First-principles data

[LDA] wurtzite GaN with 16.7% Mg and 16.7% Zr on the cation sublattice, (0001) film, εxx = εyy = -2%, single SQS cell (Ga32Mg8Zr8N48), lowest unconstrained switching pathway found, 48 f.u. switched (remark: not checked against measurements): ferroelectric switching energy barrier = 90.7 meV per formula unit
[LDA] polar orthorhombic (Pca21) Hf0.5Zr0.5O2 with Lu on 6.25% of the cation sites and compensating vacancies on 1.56% of the O sites, (111) film at -2% biaxial strain, one quasi-random Hf15Zr15Lu2O63 cell, uniform polarization reversal through the tetragonal structure (remark: not checked against measurements): ferroelectric switching energy barrier = 36.7 meV per formula unit, reaction energy of polarization switching, E_final − E_initial, without dopant rearrangement = 11.0 meV per formula unit, spontaneous polarization Ps (half the switched charge along c) = 54.7 μC/cm²
[LDA] Hf0.5Zr0.5O2 in the polar orthorhombic Pca2_1 phase, (011) film, εxx = εyy = -1%, single SQS cell (Hf16Zr16O64), lowest unconstrained switching pathway found, 32 f.u. switched (remark: not checked against measurements): ferroelectric switching energy barrier = 34.9 meV per formula unit
[r2SCAN+rVV10] Si/Ti co-substituted Pca2₁ HfO2 (Si on 3.12% of cation sites, Ti on 3.12% of cation sites), unstressed, one Hf30SiTiO64 SQS, uniform polarization inversion, SA-type oxygen displacement across the cation planes, Pbcm structure on the path (remark: not checked against measurements): ferroelectric switching energy barrier = 174.6 meV per formula unit, reaction energy of polarization switching, E_final − E_initial, without dopant rearrangement = 0.2 meV per formula unit, spontaneous polarization Ps (half the switched charge along c) = 74.3 μC/cm²
[LDA] wurtzite ZnO with Ca on 25% of the cation sites, (0001) film at -3% biaxial strain, one quasi-random Zn36Ca12O48 cell, lowest unconstrained path found for polarization reversal in 48 formula units (remark: not checked against measurements): ferroelectric switching energy barrier = 54.5 meV per formula unit
[PBEsol] Y/V co-substituted Pca2₁ ZrO2 (Y on 6.25% of cation sites, V on 6.25% of cation sites), fully relaxed, one Zr28Y2V2O64 SQS, lowest unconstrained polarization switching pathway found for 32 f.u. (remark: not checked against measurements; the path passes a structure below both polar states; its saddle is one of uniform reversal): ferroelectric switching energy barrier = 3.8 meV per formula unit
[r2SCAN] wurtzite Al0.75Sc0.25N with 4.17% Mg and 4.17% Si on the cation sublattice, fully relaxed, one Al32Sc12Si2Mg2N48 SQS, lowest unconstrained polarization switching pathway found for 48 f.u. (remark: not checked against measurements): ferroelectric switching energy barrier = 75.2 meV per formula unit
[r2SCAN+rVV10] Ba-doped polar orthorhombic HfO2 (Pca2₁) with Ba on 6.25% of cation sites and charge-compensating vacancies on 3.12% of O sites, biaxially strained (0%) (111) film, single Hf30Ba2O62 SQS, coherent polarization reversal, O-crossing path through Pbcm (cation planes traversed) (remark: not checked against measurements): ferroelectric switching energy barrier = 138.2 meV per formula unit, reaction energy of polarization switching, E_final − E_initial, without dopant rearrangement = 0.0 meV per formula unit, spontaneous polarization Ps (half the switched charge along c) = 61.2 μC/cm², spontaneous polarization along the film normal = 35.5 μC/cm²